Calculated properties

r²SCAN ΔSCF on r²SCAN+rVV10 geometries gives an N atom (in a molecule with no bond to the surface; bonded to N and C) of intact adsorbed benzotriazole on 1 ML H(fcc)/Ru(0001) (areal coverage of 0.99 per square nanometer) (remark: its lab check passed, but had no case like this; a charge-transfer final state, so the main line may lie higher) a core-level N 1s binding energy (from the Fermi level, calibrated to one measured line) of 398.77 eV.
ωB97M-V/SMD//B3LYP-D4 gives the first transition state in the aqueous cleavage of the In-O bond of In(OH)2(H2O)-OSi(OH)3 (a cluster model of a silicate of In) by H3PO4 (3 further explicit waters, etchant at 1 mol/L, a path on which the metal first binds the new group; at this point: In-O forms) a In-O Wiberg bond order (bond to the leaving group) of 0.47, an intrinsic atomic orbital charge on the central In of 1.56 e, an intrinsic atomic orbital charge on the leaving O of -1.04 e and a In-O Wiberg bond order (forming bond) of 0.15.
HSE06 on r²SCAN geometries predicts that heavily Mg-doped 4H-SiC (P6_3mc) with 2.78% substitution on the Si sublattice (1.3×10²¹ cm⁻³) (periodically repeated neutral dopants, k site coordinated by 4 C, r2SCAN lattice constants of the pristine host, site symmetry 3m, no SOC) (remark: not checked against measurements; another form is close in energy, and other methods may prefer it; one dopant per cell can't show mixed charge states) has a number of free carriers per dopant in the host's bands of 0.00.
r²SCAN on HSE06 geometries gives Mo on Al's site in wurtzite AlN (space group P63mc) (charge +2, spin 1/2, about Cs symmetry, nucleus: Al with 4 N at 1.86 to 1.94 Å, 3.21 Å from the atom with the most spin, mean of 2 alike) a quadrupole coupling eQVzz/h of ²⁷Al of 6.66 MHz and a net spin on the atom (in its Voronoi cell) of 0.009 electrons.